MgZnSi2P4 in No. 7 | r²SCAN | r2SCAN electron-phonon coupling constant λ at a doping of 0.1 holes per atom 0.74 | logarithmic average frequency of the Eliashberg function α²F(ω) from r2SCAN with 0.1 doped holes per atom 18.8 meV | T_c (anisotropic, r2SCAN, 0.1 holes/atom) 8.9 K | SC transition temperature (r2SCAN, hole-doped, 0.1 h⁺/atom) 8.0 K
Hg2CdTe2S in No. 36 | r²SCAN | r2SCAN electron-phonon coupling constant λ at a doping of 0.1 holes per atom 0.46 | logarithmic average frequency of the Eliashberg function α²F(ω) from r2SCAN with 0.1 doped holes per atom 4.7 meV | T_c (anisotropic, r2SCAN, 0.1 holes/atom) 0.3 K | SC transition temperature (r2SCAN, hole-doped, 0.1 h⁺/atom) 0.3 K
NaLiB2C2 in No. 187 | r²SCAN | r2SCAN electron-phonon coupling constant λ at a doping of 0.1 holes per atom 1.05 | logarithmic average frequency of the Eliashberg function α²F(ω) from r2SCAN with 0.1 doped holes per atom 57.8 meV | T_c (anisotropic, r2SCAN, 0.1 holes/atom) 116.2 K | SC transition temperature (r2SCAN, hole-doped, 0.1 h⁺/atom) 52.5 K
MgGaSiAs3 in No. 9 | r²SCAN | r2SCAN electron-phonon coupling constant λ at a doping of 0.1 holes per atom 0.45 | logarithmic average frequency of the Eliashberg function α²F(ω) from r2SCAN with 0.1 doped holes per atom 12.7 meV | T_c (anisotropic, r2SCAN, 0.1 holes/atom) 1.0 K | SC transition temperature (r2SCAN, hole-doped, 0.1 h⁺/atom) 0.9 K